Computed values

We ran DFT (PBEsol) on the (110) surface of Ba3MgAg2 [P4/mmm] (11.4 Å film) and found that its WF is 2.42 eV.
We ran hybrid DFT (HSE06) on the intermetallic Co2Ga2Sn(0001) surface [P-3m1] (film thickness 4.9 Å) (remark: doubtful) and found that its WF is 4.75 eV.
When the (11-20) surface of tantalum vanadium molybdenum carbide TaVMoC2 [R3m] (film thickness 4.5 Å) is calculated with N12, the WF is 3.52 eV.
When a (100) thin film of ordered Hf0.8Ti0.2C (thickness ≈ 7 Å, indexed as {310} in the underlying cubic cell, Ge substituted for the outermost C) is calculated with SOGGA, the WF is 3.77 eV.